{"formula": "Ga2PAs", "sg": "P21/m", "xc": "HSEsol", "directional harmonic mean hole mass ⟨1/mh*⟩⁻¹ [m0]": 0.197}
{"formula": "CaIr2In7", "sg": "I4/mmm", "xc": "optB88-vdW", "mean density of states in a window of roughly ±0.2 eV centred on EF [states/eV per atom]": 0.556}
{"formula": "SrMgH4", "sg": "#36", "xc": "DFT-HSE06", "computed minimum direct energy gap [eV]": 4.290}
{"formula": "Ti4AlSiC2", "sg": "#187", "case": "neutral C self-interstitial (C_{i}), 32-atom supercell", "xc": "vdW-DF-cx", "mean density of states in a window of roughly ±0.4 eV centred on EF [states/eV per atom]": 0.442}
{"formula": "Hf2ZrS2Se4", "sg": "#12", "xc": "vdW-DF3-opt2", "remark": "doubtful: it includes the strain energy of another functional's geometry", "formation enthalpy [eV atom⁻¹]": -1.5}
{"formula": "NbTi5O12", "sg": "#12", "case": "neutral O-site vacancy (V_{O}) (site 1 of 5), 36-atom supercell, elemental reference states", "xc": "DFT-PBEsol", "defect formation energy [eV]": 5.1}
{"formula": "antiperovskite PdCu3N", "case": "S substitutional on N (S_{N}), substitution level 1/8", "xc": "DFT-PBEsol", "energy of substitution [eV]": 1.3}
{"formula": "Ti2CoCu", "sg": "Fm-3m", "case": "(110) surface, 4.2 Å film", "xc": "DFT-r2SCAN", "mean density of states in a window of roughly ±0.2 eV centred on EF [states/eV per atom]": 1.116}
{"formula": "W2Ir3Zn", "sg": "#123", "case": "Ga substitutional on Zn (Ga_{Zn}), substitution level 1/4", "xc": "r²SCAN+SOC", "remark": "doubtful: it includes the strain energy of another functional's geometry", "energy of substitution [eV]": -0.4}
{"formula": "TaNb2MoW2", "sg": "C2/m", "xc": "PET-MAD-S 1.6 (machine-learned potential)", "GH [GPa]": 67.12, "VRH-averaged elastic modulus E [GPa]": 178.2, "max. Γ phonon freq. (computed cell) [cm-1]": 222.3, "mixing enthalpy with respect to P2/m TaNb2Mo3 and P2/m TaNb2W3 [meV atom⁻¹]": 0.036, "Hill-averaged Poisson ratio": 0.327, "longitudinal sound speed in the polycrystalline material [km s⁻¹]": 4.376}
{"formula": "CoPt2Cu2", "sg": "#166", "xc": "EAM (force field)", "lowest zone-center optical phonon frequency (negative if imaginary) [cm-1]": 44.46}
{"formula": "Ca2AsH", "sg": "#129", "case": "(0 0 1) slab, t_film = 8.1 Å", "xc": "HSE03", "computed electronic band gap [eV]": 1.9}
{"formula": "In2Ga2S3Se3", "sg": "#5", "xc": "HISS", "computed max. energy gap near EF [eV]": 0.915, "computed occupied-unoccupied gap [eV]": 0.915}
{"formula": "Rb2AgCrCl6", "sg": "#225", "case": "neutral Ag-on-Cr antisite defect (Ag_{Cr}), 40-atom supercell", "xc": "r²SCAN+rVV10", "computed max. energy gap near EF [eV]": 0.902, "computed occupied-unoccupied gap [eV]": 0.000}
{"formula": "PdCu4", "sg": "#12", "xc": "DFT-PBEsol", "mean density of states in a window of roughly ±0.4 eV centred on EF [states/eV per atom]": 0.328}
{"formula": "Ti2Ni2CuAl5", "sg": "#127", "xc": "MACE-MPA-0 (machine-learned potential)", "elastic stiffness constant C44 [GPa]": 77.66, "Hill-averaged Poisson ratio": 0.324, "longitudinal sound speed in the polycrystalline material [km s⁻¹]": 6.608, "transverse sound velocity vt of the polycrystalline aggregate [km s⁻¹]": 3.376, "Debye temperature derived from elastic moduli [K]": 464.4}